DFT results

tetragonal Mn-Co-Ga compound Mn3CoGa4 (space group P4/mmm) (under biaxial strain of +2% in the (110) plane, other dimensions fixed) was studied in PET-OMat-S (machine-learned potential), where its E_strained − E_unstrained equals 7.508 meV per atom and its mean biaxial stress (tension positive) equals 4.396 GPa.

Within DFT-LDA, rhombohedral SnS2 (tin sulfide) (space group R-3m) (+2.4% [1-100] uniaxial strain, lateral dimensions fixed) is found to have an E_strained − E_unstrained of 5.008 meV per atom and an axial stress under uniaxial loading (tensile positive) of 2.911 GPa.

monoclinic AlInBi4Se8 (aluminum indium bismuth selenide) (space group P2/m) (+2% [100] uniaxial strain, lateral dimensions fixed) was studied in CHGNet 0.3.0 (machine-learned potential), where its E_strained − E_unstrained equals 2.315 meV per atom and its axial stress under uniaxial loading (tensile positive) equals 1.229 GPa.

orthorhombic In2GaAlN4 (indium gallium aluminum nitride) (space group Amm2) (uniaxial strain ∥ [100]: -0.5%) was studied in PET-OMat-S+D3(BJ) (machine-learned potential), where its E_strained − E_unstrained equals 0.216 meV per atom and its axial stress under uniaxial loading (tensile positive) equals -1.056 GPa.

Within MACE-MPA-0 (machine-learned potential), orthorhombic Al8IrNi2PtRh4 (space group Imm2) (uniaxial strain ∥ [001]: -1.5%) is found to have an E_strained − E_unstrained of 1.920 meV per atom and an axial stress under uniaxial loading (tensile positive) of -3.001 GPa.

hexagonal AsAu2PSr2 (space group P-6m2) (+2.4% [11-20] uniaxial strain, lateral dimensions fixed) was studied in GAM, where its E_strained − E_unstrained equals 4.230 meV per atom and its axial stress under uniaxial loading (tensile positive) equals 2.392 GPa.

Cr3Si-type Mo3Si ((001) plane strained biaxially by -3%) was studied in r2SCAN meta-GGA, where its E_strained − E_unstrained equals 50.86 meV per atom and its mean biaxial stress (tension positive) equals -19.43 GPa.

monoclinic Nb-Cr compound Nb6Cr (space group C2/m) ((010) plane strained biaxially by +1%) was studied in PET-MAD-S 1.6 (machine-learned potential), where its E_strained − E_unstrained equals 2.283 meV per atom and its mean biaxial stress (tension positive) equals 2.066 GPa.

monoclinic Co-Ni compound CoNi5 (space group P2/m) ((100) plane strained biaxially by +1.5%) was studied in MEAM (force field), where its E_strained − E_unstrained equals 5.360 meV per atom and its mean biaxial stress (tension positive) equals 5.111 GPa.

Within rVV10, BTe3O3F15 (space group P63/m) (-1.5% biaxial strain in the (0001) plane) is found to have an E_strained − E_unstrained of 1.150 meV per atom and a mean biaxial stress (tension positive) of -0.912 GPa.

AuRh7 (space group Fm-3m) (+2.4% uniaxial strain along [110]) was studied in GFN1-xTB (tight binding), where its E_strained − E_unstrained equals 3.090 meV per atom and its axial stress under uniaxial loading (tensile positive) equals 2.202 GPa.

monoclinic C5H4N2Se2 (space group P21/m) ((010) plane strained biaxially by +2%) was studied in r2SCAN+D3(BJ), where its E_strained − E_unstrained equals 1.703 meV per atom and its mean biaxial stress (tension positive) equals 1.058 GPa.

rhombohedral PdPt3Se8 (palladium platinum selenide) (space group R-3) ((0001) plane strained biaxially by +0.8%) was studied in PET-OMat-S (machine-learned potential), where its E_strained − E_unstrained equals 0.478 meV per atom and its mean biaxial stress (tension positive) equals 0.444 GPa.

tetragonal Hg2MgSTe2 (space group I-4m2) (under biaxial strain of +1% in the (110) plane, other dimensions fixed) was studied in DFT (PBEsol), where its E_strained − E_unstrained equals 1.699 meV per atom and its mean biaxial stress (tension positive) equals 0.884 GPa.

Within PET-OMat-S (machine-learned potential), triclinic Co3Mn2Pt3ReV3 (space group P-1) (under biaxial strain of +1.5% in the (100) plane, other dimensions fixed) is found to have an E_strained − E_unstrained of 6.462 meV per atom and a mean biaxial stress (tension positive) of 5.555 GPa.

Within HSE06 hybrid DFT, rhombohedral Ti-Nb-Co-Ni compound Ti2NbCo6Ni3 (space group R3m) ((11-20) plane strained biaxially by +1%) is found to have an E_strained − E_unstrained of 3.179 meV per atom and a mean biaxial stress (tension positive) of 4.416 GPa.